Simulation summary

* antiparallel bilayer of H-WTe2 on SnS2 with its upper layer shifted 5/6 of the cell's long diagonal from AbC CbC stacking, sites lettered from the bottom, anions in capitals, strained to a common lattice, AbC AcA is at 1/3: r2SCAN+rVV10 (remark: not checked against measurements; rough, as the gap is nearly or fully closed) energy relative to AbC AcA stacking 60.74 meV per unit cell, vertical distance between the nearest atomic planes of adjacent layers 3.720 angstrom, potential step (top vacuum minus bottom vacuum) 186.5 mV
* antiparallel bilayer of H-WTe2 on PtS2 midway between AbC AcA and AbC BaB stacking, stacking listed bottom to top, anions in uppercase, layers strained to a common in-plane lattice constant: HSE06-D3(BJ) on r2SCAN+rVV10 geometries (remark: not checked against measurements; sensitive to the layer spacing, which this method didn't relax) energy relative to AbC AcA stacking 62.59 meV per unit cell